ordered CdS0.75Te0.25 (P-4m2, #115), Sb-on-S substitution (Sb_S) (site 2 of 2), 1-in-12 replacement by M08-SO → computed gap between filled and empty levels 0.000 eV
CaZrSi2O7 (C2), Sb substituting for Si, 1 in 6 by PBEsol → computed gap between filled and empty levels 0.420 eV
theta-Al2O3, Pb-on-Al substitution (Pb_Al) (4-fold site), 1-in-16 replacement by DD-RSH-CAM → computed gap between filled and empty levels 3.125 eV, net spin moment of the cell 1 μB, largest spin moment on one atom 0.205 μB
monoclinic ZrO2 (P21/c), Mo substituting for Zr, 1 in 8 by HSE06 → computed gap between filled and empty levels 3.044 eV, net spin moment of the cell 2 μB, largest spin moment on one atom 1.280 μB
Al1 Ga2 Sb3 (P63mc, #186), neutral Sb monovacancy (V_Sb) (next to 3 Al and 1 Ga), supercell size: 36 atoms by r2SCAN+D3(BJ)-ATM → computed gap between filled and empty levels 0.000 eV
Ag1 C2 Rb1 (P4/mmm, #123), As-on-C substitution (As_C), 1-in-16 replacement by DD-RSH-CAM → computed gap between filled and empty levels 2.301 eV, net spin moment of the cell 1 μB, largest spin moment on one atom 0.454 μB
Cu1 Gd2 O14 S2 Te2 (P-1, #2), neutral O monovacancy (V_O) (site 3 of 7), supercell size: 42 atoms by DD-RSH-CAM → computed gap between filled and empty levels 6.030 eV, net spin moment of the cell 30 μB, largest spin moment on one atom 6.984 μB
TeP2O6F2 (P-3), neutral F vacancy, 33-atom cell by LDA → computed gap between filled and empty levels 0.602 eV